r²SCAN+rVV10 predicts that a surface Ru atom (bonded to H, 6 Al and 4 Ru, and to B of the adsorbate; 0.1 Å above the adsorbate-free surface's top heavy atom; one of 2 alike) beside intact adsorbed BH3 on bare, unpassivated (110) RuAl (coverage 1.00 per nm²) (remark: partly dissociated, with a bond stretched by over 18%) has a length of the Ru–H bond of 1.70 Å, a shortest Ru–Al bond of 2.57 Å, a distance from Ru to its farthest bonded Al neighbor of 2.68 Å, a shortest Ru–Ru bond length of 2.92 Å, a max. Ru-Ru bond distance of 3.05 Å and a bond length between surface Ru and adsorbate B of 2.15 Å.
r²SCAN+rVV10 gives a surface Ru atom (bonded to H and 9 Ru, and to C of the adsorbate; level with the adsorbate-free surface's top heavy atom) beside reacted thiophene (rearranged) on clean Ru(0001) surface (coverage 0.99 per nm²) (remark: other products may be lower) a length of the Ru–H bond of 1.93 Å, a shortest Ru–Ru bond length of 2.58 Å, a max. Ru-Ru bond distance of 2.78 Å and a bond length between surface Ru and adsorbate C of 2.16 Å.